Computed values

formula  symmetry  case  method  DOS near EF (about ±0.4 eV) [states/eV per atom]
V15Pt  Pm-3m  -  r2SCAN+SOC  1.313
Ti4Rh3  R-3  neutral Ti vacancy (next to 7 Rh and 1 Ti), 28-atom cell  hybrid DFT (HSE06)  0.672